With LDA (VWN), we obtain for BaCaZr2O6 (Amm2) (remark: doubtful: it includes the strain energy of another functional's geometry) an energy relative to the P4/mmm (form 1) structure of -29.64 meV/atom. With DFT (PBEsol), we obtain for L12 PdCu3 (Pm-3m) (started as Pm-3m) (remark: doubtful: it includes the strain energy of another functional's geometry) an energy relative to the P4/mmm (form 1) structure of 3.22 meV/atom.